Ta4Pt (space group I4/m), (100) surface, 3.5 Å film; GGA-PBEsol; E_surf 2.58 J/m²
monoclinic Sn2Ge6Se7Te (space group Pm, No. 6), neutral selenium-site vacancy (site 4 of 7), 32-atom supercell, elemental reference states; HSE (remark: doubtful: it includes the strain energy of another functional's geometry); formation enthalpy 2.54 eV
orthorhombic PbCd3Se2Te2 (space group Amm2, No. 38); GGA-PBEsol; E_f -0.39 eV atom⁻¹
trigonal SrLaIr intermetallic (space group P3m1, No. 156), cerium incorporated on the lanthanum sublattice, 1 out of 9; GGA-PBEsol; length of lattice vector a 4.189 Å; c-axis length 6.761 Å; mean distance between the dopant and its 3 nearest neighbours 2.582 Å; volume change per atom -0.514 %
rhombohedral MoNi2Si3 (molybdenum nickel silicide) (space group R3m, No. 160), (11-20)-oriented surface, 7.5 Å thin film; r²SCAN; average nearest-neighbor distance 2.298 Å; slab thickness d between the centres of the outermost atoms 5.779 Å; minimum distance between any two atoms 2.240 Å
trigonal CsCaSbCl6(11-20) surface (space group P312, No. 149), 10.5 Å thin film; PBEsol+D3(BJ); calculated smallest valence-to-conduction band gap at the same k-point 3.124 eV
tetragonal CrAl intermetallic (space group P4/nmm, No. 129), (110)-oriented surface, 12.6 Å thin film; GGA-PBEsol; E_surf 2.12 J/m²
tetragonal La2PtN2 (lanthanum platinum nitride) (space group I4/mmm, No. 139), (110)-oriented surface, 10.5 Å thin film; HSE (remark: doubtful: it includes the strain energy of another functional's geometry); E_surf 0.75 J/m²